Computed values

HSE06 predicts that a (110)-oriented MoV₂ surface (I4/mmm) (12.8 Å film) (remark: doubtful: it includes the strain energy of another functional's geometry) has a specific surface energy of 2.79 J/m2.
HSE12s gives a (001)-oriented TiZrN surface (C2/m) (19.7 Å film) an electron work function of 3.77 eV.
PBEsol predicts that a (001)-oriented americium(II) iodide surface (P2₁/c) (15.2 Å film) has an ionization energy of 3.56 eV.
r2SCAN gives the (100) surface of Cs2HgSnTe4 (I-42m) (9.0 Å film) an ionization energy of 5.33 eV.